DFT results

Crystal	Symmetry	Functional	Electronic DOS in a window of about ±0.4 eV centered on the Fermi energy [states/eV per atom]
V₂Ca₃O₇	I4/mmm, tetragonal	HSE	0.215